DFT results

1. CdHgSSe [P3m1]: r²SCAN lattice constant a 4.266 Å, lattice constant c 20.89 Å, density 6.417 g/cm³, mean distance to the nearest neighbour 2.592 Å